Calculated properties

Formula	Symmetry	System	Method	Remark	Result	lab value
In<sub>2</sub>GaAlO<sub>6</sub>	P-6m2	V<sub>O</sub><sup>0</sup> (next to 1 Al), 30-atom cell	DFT-PBEsol	-	theoretical widest gap near the Fermi level 0.784 eV; theoretical gap between filled and empty levels 0.350 eV	-
defect chalcopyrite CdGa<sub>2</sub>Se<sub>4</sub>	-	Al<sub>Cd</sub>, 1 in 5	DFT-PBE	-	lattice constant a 5.838 Å; lattice constant c 11.10 Å; mean distance from the doped site to its 4 nearest neighbours 2.459 Å; change in volume per atom 0.073 %	-
rock-salt BaS	Fm-3m	(001) surface, 9.6 Å film	HSE06@PBE	-	theoretical smallest direct gap 3.108 eV	bulk BaS (NaCl structure, Fm-3m): smallest direct gap 3.94 eV (2 K, at X)
Si<sub>5</sub>GeP<sub>6</sub>	-	2D slab	revTPSS	doubtful: the result may have an error that comes from the set-up or the analysis	ionization energy 5.79 eV	-